r²SCAN ΔSCF on r²SCAN+rVV10 geometries run on (1̄11)-oriented monoclinic HfO₂ after surface hydroxylation (2.3 × 10¹⁴ terminal and 2.3 × 10¹⁴ bridging OH groups/cm²), F atom (bonded to Hf of the surface) of intact adsorbed SF4, coverage 0.76 × 10¹⁴ cm⁻² (remark: its lab check passed, but had no case like this; partly dissociated, with a bond stretched by over 18%; at best metastable, as a reacted form is lower) finished: EB(F 1s) (adsorbate-free surface E_vac = 0, calibrated to one experimental line) = 689.44 eV